Computed values

With transition-state theory on r²SCAN+rVV10, we obtain for tris(cyclopentadienyl)lanthanum adsorbed on a full inhibitor layer of aniline (bound by aniline + OH* → C6H6N* + H2O; 4.2 per nm²), less one molecule per cell, on amorphous HfO2 with 6.7 OH per nm² (1.19 nm² cell, gas at 10 Pa) (remark: not checked against measurements; one patch of a glass that a learned potential made; with estimated vibrations) a log10 of the equilibrium fractional coverage by the intact molecule, ignoring reactions (250 °C) of -4.9. With rev-vdW-DF2//r²SCAN+rVV10, we obtain for the reaction Ru(EtCp)2 → C14H17Ru* + H* (by C-H scission, on the surface's metal atoms; Ru(EtCp)2 = bis(ethylcyclopentadienyl)ruthenium) at a full inhibitor layer of p-toluidine (bound by toluidine → C7H8N* + ½ H2; 5.6 per nm²), less one molecule per cell, on bare TiN(100) (1.78 nm² cell) (remark: not checked against measurements; from a constrained structure, not a true saddle) a transition-state energy (relative to the separated reactants) of 3.70 eV, an activation barrier (from the adsorbed state) of 4.35 eV and a shift of the transition-state energy by the inhibitor (inhibited less uninhibited surface, each at its best site) of 3.22 eV.